DFT (r2SCAN) predicts that sphene (CaTiSiO5) [C2/c] has a calculated volume deformation potential a_V of the bandgap of -3.10 eV, a band gap pressure coefficient of 23.6 meV per GPa and a calculated volume deformation potential of the minimum direct band gap of -2.25 eV.
r2SCAN+rVV10 gives Ge2RuI6 [C2/m] a calculated volume deformation potential a_V of the bandgap of 0.28 eV, a band gap pressure coefficient of -17.2 meV per GPa and a calculated volume deformation potential of the minimum direct band gap of -1.09 eV.
DFT (r2SCAN) gives α-LiBO2 a calculated volume deformation potential a_V of the bandgap of -8.64 eV, a band gap pressure coefficient of 251.7 meV per GPa and a calculated volume deformation potential of the minimum direct band gap of -8.64 eV.
r2SCAN+rVV10 predicts that RbScS2 [R-3m] has a calculated volume deformation potential a_V of the bandgap of 1.92 eV, a band gap pressure coefficient of -35.3 meV per GPa and a calculated volume deformation potential of the minimum direct band gap of -0.52 eV.